Simulation summary

compound & space group & case & theory & result \\
\hline
TlO & I4/mmm, tetragonal & - & DFT-PBEsol & energy of formation -0.68 eV/atom \\
ordered Hg0.4Zn0.6Se0.8Te0.2 & R3m, rhombohedral & - & MACE-MPA-0 (machine-learned potential) & elastic constant C44 14.50 GPa; Poisson's ratio (Hill average) 0.334; longitudinal speed of sound in a polycrystal 3.323 km/s; transverse speed of sound in a polycrystal 1.660 km/s; elastic Debye temperature 183.2 K \\
paramontroseite vanadium(IV) oxide & - & +2.4% biaxial strain in the (010) plane & optB86b-vdW+SOC & density of states within about 0.4 eV of the Fermi level 0.529 states/eV per atom; largest spin moment on one atom 1.031 μB; largest orbital moment on one atom, in size 0.026 μB \\
Sr2Cu3O5 & Cmmm, orthorhombic & - & PET-OMat-S (machine-learned potential) & volume 13.6 Å³/atom \\